crystal & case & functional & remark & Bader charge of the Al atom [e] & total Bader charge of the ligands [e] & outward displacement of the Al atom [Å] & number of the Al atom's remaining bonds to the surface \\
\hline
bare α-Al2O3(0001) & top Al atom (originally bonded to 3 O) carrying 3 Cl and 2 PMe3 (the surface has 3 H on its O atoms), 1.37 nm² cell & r2SCAN+rVV10 & a state may be metastable & 2.38 & -2.37 & 3.56 & 0.0 \\